First-principles data

Crystal; Symmetry; Case; Method; Calculated minimum direct energy gap [eV]
B6P5As; Cm; +3.38% shear strain between [001] and [010]; GW (G0W0@HSE06); 2.245
Zn4SeTe2S; Cm; +0.8% strain applied along the [001] axis; DFT-PBEsol; 0.823
Sn3AsO4F3; R3; -; HSEsol; 4.273
NbTaLa2O8; C2; -0.8% biaxial strain parallel to (100); evGW0@r2SCAN; 6.084